DFT results

SnZr3S2Se6 (space group Pm) | PET-MAD-S 1.6+D3(BJ) (machine-learned potential) | bulk modulus 34 GPa